crystal & space group & system & method & result \\
\hline
corundum-type Mg₄Ta₂O₉ & P3̄c1, #165 & start: r²SCAN & GW (G0W0@r2SCAN) & calculated bandgap 7.00 eV \\
Zr₄GaC₂ & Cmcm, #63 & Cl at an interstitial site & r2SCAN & binding energy of a single interstitial Cl atom -1.59 eV; relaxation volume Ω_rel of an interstitial chlorine atom 14.8 Å^3; difference in total cell magnetic moment (with minus without one interstitial Cl atom) 0.00 μ_B \\